DFT results

- a-InGaZnO4 (cooling rate 270 K/ps), In atom (neighbours O at 2.04, 2.09, 2.10, 2.18 and 2.26 Å; nearest metal In at 3.13 Å; 4.93 Å from the defect) at an O vacancy (charge +1; the missing O was bonded to 2 Ga and 1 Zn; nearest metals Ga at 1.8 Å, Ga at 2.0 Å, Zn at 2.5 Å, Zn at 3.1 Å and In at 3.3 Å): r2SCAN meta-GGA (remark: not checked against measurements; a learned potential made the glass; this method's Ga and In couplings were 30 to 70% too small in two measured radicals; the isotropic part lacks core polarization; this form is never the stable one in HSE06) ¹¹⁵In isotropic hyperfine coupling constant 75.3 MHz, ¹¹⁵In hyperfine coupling tensor principal component (smallest in magnitude) 72.7 MHz, ¹¹⁵In hyperfine coupling tensor principal component (intermediate in magnitude) 73.1 MHz, A_max(¹¹⁵In) (hyperfine principal value of largest magnitude) 80.2 MHz